triclinic RbGeBrF₃ [P1, No. 1] was studied in r²SCAN, where its formation energy equals -2.36 eV/atom.